First-principles data

- monoclinic Lu15ScO24 in C2, no. 5: r²SCAN non-SOC r2SCAN band gap 4.16 eV
- Rb2HgSnSe4 in I-42m: r²SCAN non-SOC r2SCAN band gap 1.96 eV
- tetragonal Rb2Cd2BiAs in P4mm, no. 99: r²SCAN non-SOC r2SCAN band gap 0.18 eV
- monoclinic SrInF5 in C2/c, no. 15: r²SCAN non-SOC r2SCAN band gap 5.44 eV
- monoclinic PdV2O6 in C2/m, no. 12: r²SCAN non-SOC r2SCAN band gap 0.38 eV
- monoclinic PdC6N2H18Cl2 in C2/m, no. 12: r²SCAN non-SOC r2SCAN band gap 2.54 eV
- cristobalite-like boron phosphate: r²SCAN non-SOC r2SCAN band gap 8.26 eV
- tetragonal LaAgZnF6 in P42nm, no. 102: r²SCAN non-SOC r2SCAN band gap 3.13 eV
- orthorhombic C4H9O3ReS in P212121, no. 19: r²SCAN non-SOC r2SCAN band gap 2.63 eV
- ZrTeO5 in C2/c: r²SCAN non-SOC r2SCAN band gap 2.56 eV
- monoclinic PbBOF3 in P21/c, no. 14: r²SCAN non-SOC r2SCAN band gap 5.39 eV
- orthorhombic K2BaCeBr8 in Pmmm, no. 47: r²SCAN non-SOC r2SCAN band gap 0.34 eV
- C26H30N8NiS4 in P-1: r²SCAN non-SOC r2SCAN band gap 1.36 eV
- stannite CuZn2InS4: r²SCAN non-SOC r2SCAN band gap 1.19 eV
- orthorhombic CsAlGeSe3 in Cmcm, no. 63: r²SCAN non-SOC r2SCAN band gap 0.96 eV
- monoclinic Ca2YNbO6 in C2/m, no. 12: r²SCAN non-SOC r2SCAN band gap 3.78 eV